First-principles data

compound	symmetry	system	method	remark	log10 of the equilibrium concentration of dissolved F in atoms per host atom at 100 °C	log10 of the equilibrium concentration of dissolved F in atoms per host atom at 400 °C	log10 of the equilibrium concentration of dissolved F in atoms per host atom at 800 °C
W (tungsten)	No. 229	F at a vacancy trap site, vacancies in equilibrium, under 1 bar each of HF and H2, if no compound forms	r2SCAN+rVV10 on rescaled r2SCAN geometries	not checked against measurements	-70.9	-40.7	-26.6